a-InGaZnO4 (low density, 5.53 g/cc), mean spectrum of 8 random O atoms, defect-free, melt-quenched sample 8, broadened by 1 eV, energy scale aligned to the experimental peak of ZnO by r²SCAN with a full core hole (remark: such values missed their lab check; a learned potential made the glass) -> photon energy at which the O K-edge absorption cross section first reaches 0.25 Mb 532.20 eV, intensity-weighted mean energy of the O K-edge absorption (528–548 eV) 538.60 eV, O K-edge absorption peak energy (single peak) 535.0 eV